Calculated properties

When monoclinic Ba₂PaSb₃ (C2/m, no. 12) is calculated with r2SCAN+rVV10, the crystallographic density D_x is 6.37 g/cm3, the signed distance to the hull of all other phases (positive above) is -16 meV per atom and the cohesive energy per atom is 4.35 eV per atom.

In the lab, Ir (cubic, Fm-3m) shows a density of 22.5 g/cm³. In the lab, Ir (fcc, Fm-3m) shows a cohesive energy of 6.93 eV per atom (0 K). When Ir (Fm-3m) is calculated with r2SCAN, the crystallographic density D_x is 21.94 g/cm3, the signed distance to the hull of all other phases (positive above) is 77 meV per atom, the cohesive energy per atom is 7.05 eV per atom and the DOS(E_F) is 0.92 per eV per atom.